First-principles data

zirconium vanadium indium carbide (Zr3VIn2C2) in P3m1, P_C (next to 3 V and 3 Zr), 1 in 8; GGA-PBEsol; substitutional energy: -0.42 eV
SrMg6Ga2 intermetallic in P4/mmm, Cd_Mg (site 1 of 3), 1 in 24; PET-MAD-S 1.6 (machine-learned potential); substitutional energy: -0.33 eV
chalcopyrite CuAlTe2, Nb_Cu, 1 in 8; GGA-PBEsol (remark: doubtful); substitutional energy: 3.10 eV
GdAlO3 perovskite in Pnma, Ge substituting for Al, 1 in 8; SevenNet-l3i5 (machine-learned potential); substitutional energy: 5.30 eV
titanium iridium silicide (Ti4Ir7Si6) in Im-3m, Ta_Ti, 1 in 8; DFT-LDA (remark: doubtful: it includes the strain energy of another functional's geometry); substitutional energy: 1.34 eV
Mg2TaN3 in C2/m, Mo substituting for Ta, 1 in 6; GGA-PBEsol; substitutional energy: 2.86 eV
TaNb2Rh3 in P4/mmm, V substituting for Ta, 1 in 4; OFR2 (remark: doubtful: it includes the strain energy of another functional's geometry); substitutional energy: 0.20 eV
Ga3Se2S in P3m1, Bi_S (site 2 of 2), 1 in 6; vdW-DF2; substitutional energy: 2.03 eV
Mo3SnS4Se4 in P3m1, P_S (site 2 of 4), 1 in 12; rVV10; substitutional energy: 1.43 eV
Pt3Al intermetallic in I4/mcm, Mn_Al, 1 in 8; N12 (remark: doubtful: it includes the strain energy of another functional's geometry); substitutional energy: 2.37 eV
B2 TiRu in Pm-3m, Na substituting for Ti, 1 in 16; GAM (remark: doubtful: it includes the strain energy of another functional's geometry); substitutional energy: 4.58 eV
D019 MoIr3, Ta_Mo, 1 in 6; GGA-PBEsol; substitutional energy: -1.31 eV
titanium nickel silicide (TiNi2Si6) in P-3m1, Sc_Ti, 1 in 4; MACE-MPA-0 (machine-learned potential); substitutional energy: -0.11 eV
Sn4SbAs2 in I-42m, Cd_Sb, 1 in 5; r²SCAN; substitutional energy: -0.25 eV
Cr3Ga4 in C2/m, Sb substituting for Cr (next to 5 Cr and 7 Ga), 1 in 18; r2SCAN+rVV10 (remark: doubtful: it includes the strain energy of another functional's geometry); substitutional energy: 1.10 eV
MgAu2Ga intermetallic in P63/mmc, In_Ga, 1 in 8; r2SCAN+D3(BJ)+SOC (remark: doubtful: it includes the strain energy of another functional's geometry); substitutional energy: 0.19 eV